Compound & Space group & Method & Remark & Result \\
\hline
CdSnO3 & Pnma & SCAN & doubtful: it includes the strain energy of another functional's geometry & ΔE relative to Cm -121.0 meV/atom \\
Pt$_2$Pd & P-3m1 & EAM (force field) & - & volume 15 A^3/atom \\